Computed values

SevenNet-l3i5 (machine-learned potential) predicts that Cu2O3Sr in No. 65 (external pressure of 15 GPa) has a cell volume per atom of 12 Å^3/atom.
optB88-vdW predicts that Ag2GaTi3 in No. 123 has a cell volume per atom of 17 Å^3/atom.